Simulation summary

DFT (PBE) gives In2GaAl3N6 in No. 8 (ε_biax = -3.6% in the (001) plane) a lattice constant a of 11.71 angstrom, a b-axis length of 3.155 angstrom, a cell parameter along the c axis of 7.966 angstrom, a calculated density of 5.402 g/cm³, a mean nearest-neighbour (NN) spacing of 1.926 angstrom and a shortest bond length from Ga to its first coordination sphere of 1.950 angstrom.